Simulation summary

* amorphous 5:1:3 indium-gallium-zinc oxide, O atom (bonded to 2 In and 2 Ga; to 1 In and 2 Ga without the defect; 3.77 Å from the defect) at an O vacancy holding two H (charge 0; as two H on metals; the missing O was bonded to 2 In and 2 Zn; nearest metals In at 2.1 Å, Zn at 2.3 Å, In at 2.4 Å, Zn at 2.6 Å and Zn at 3.7 Å): DFT (r2SCAN) (remark: not checked against measurements; a learned potential made the glass; with the core hole its sign may differ) initial-state O 1s binding-energy shift (relative to its element's mean in the defect-free film) -0.01 eV, initial-state O 1s binding-energy shift (relative to the same atom without the defect) 0.25 eV
* amorphous 1:4:1 indium-gallium-zinc oxide, O atom (bonded to 2 Ga and 2 Zn; 3.64 Å from the defect) at an O vacancy (charge +2; the missing O was bonded to 1 In and 3 Ga; nearest metals Ga at 2.1 Å, Ga at 2.2 Å, Ga at 2.3 Å, In at 2.5 Å and Ga at 3.1 Å): DFT (r2SCAN) (remark: not checked against measurements; a learned potential made the glass; includes a lasting rearrangement of the glass; without the cell's charged background, about 0.2 eV higher per unit of positive charge; with the core hole its sign may differ) initial-state O 1s binding-energy shift (relative to its element's mean in the defect-free film) -0.32 eV, initial-state O 1s binding-energy shift (relative to the same atom without the defect) -0.07 eV
* amorphous 10:1:1 indium-gallium-zinc oxide, O atom (bonded to 4 In; 3.78 Å from the defect) at an O vacancy holding one H (charge -1; as H on metal; the missing O was bonded to 3 In; nearest metals In at 1.8 Å, In at 2.2 Å, In at 2.2 Å, In at 2.9 Å and In at 3.6 Å): DFT (r2SCAN) (remark: not checked against measurements; a learned potential made the glass; it may ionize in a larger cell; metals trap two of the electrons, and in HSE06 such forms are almost never as stable as charge +1; without the cell's charged background, about 0.2 eV higher per unit of positive charge; with the core hole its sign may differ) initial-state O 1s binding-energy shift (relative to its element's mean in the defect-free film) -0.04 eV, initial-state O 1s binding-energy shift (relative to the same atom without the defect) -0.20 eV
* amorphous 1:3:2 indium-gallium-zinc oxide, O atom (bonded to 1 In, 1 Ga and 2 Zn; 3.44 Å from the defect) at an O vacancy (charge 0; the missing O was bonded to 1 In and 2 Zn; nearest metals Zn at 1.8 Å, In at 1.8 Å, Zn at 1.8 Å, In at 3.4 Å and In at 3.4 Å): DFT (r2SCAN) (remark: not checked against measurements; a learned potential made the glass; with the core hole its sign may differ) initial-state O 1s binding-energy shift (relative to its element's mean in the defect-free film) 0.58 eV, initial-state O 1s binding-energy shift (relative to the same atom without the defect) -0.05 eV
* amorphous gallium-zinc oxide (1:1 Ga:Zn), O atom (bonded to 1 Ga and 2 Zn; 3.34 Å from the defect) (the lower in shift of 2 such) at an O vacancy (charge 0; the missing O was bonded to 1 Ga and 3 Zn; nearest metals Zn at 1.5 Å, Zn at 1.6 Å, Zn at 1.9 Å, Ga at 1.9 Å and Zn at 3.7 Å): DFT (r2SCAN) (remark: not checked against measurements; a learned potential made the glass; with the core hole its sign may differ) initial-state O 1s binding-energy shift (relative to its element's mean in the defect-free film) -0.42 eV, initial-state O 1s binding-energy shift (relative to the same atom without the defect) 0.07 eV
* amorphous Ga2O3, O atom (bonded to 4 Ga; 3.97 Å from the defect) at interstitial H (charge +1; as a hydroxyl; nearest metals Ga at 2.4 Å, Ga at 2.5 Å, Ga at 2.5 Å, Ga at 2.6 Å and Ga at 3.0 Å): DFT (r2SCAN) (remark: not checked against measurements; a learned potential made the glass; without the cell's charged background, about 0.2 eV higher per unit of positive charge; with the core hole its sign may differ) initial-state O 1s binding-energy shift (relative to its element's mean in the defect-free film) 0.22 eV, initial-state O 1s binding-energy shift (relative to the same atom without the defect) 0.04 eV
* amorphous gallium-zinc oxide (1:5 Ga:Zn), O atom (neighbours Zn at 1.91 Å (which has 4 O), Zn at 1.95 Å (4 O), Zn at 1.99 Å (4 O), Zn at 2.05 Å (4 O)), defect-free, quenched sample 7: DFT (r2SCAN) (remark: not checked against measurements; a learned potential made the glass) initial-state O 1s binding-energy shift (relative to its element's mean in the defect-free film) 0.03 eV
* amorphous InGaZnO4 of low density (5.24 g/cm³), O atom (bonded to 2 In and 1 Ga; 3.10 Å from the defect) at an O vacancy with one H 2.4 Å away (charge -1; as H on metal; the missing O was bonded to 1 Ga and 2 Zn; the metals nearest to the vacant site are Zn at 1.5 Å, Ga at 1.6 Å, Zn at 1.6 Å, Zn at 3.5 Å and Ga at 3.6 Å): DFT (r2SCAN) (remark: not checked against measurements; a learned potential made the glass; metals trap two of the electrons, and in HSE06 such forms are almost never as stable as charge +1; without the cell's charged background, about 0.2 eV higher per unit of positive charge; with the core hole its sign may differ) initial-state O 1s binding-energy shift (relative to its element's mean in the defect-free film) -0.59 eV, initial-state O 1s binding-energy shift (relative to the same atom without the defect) -0.15 eV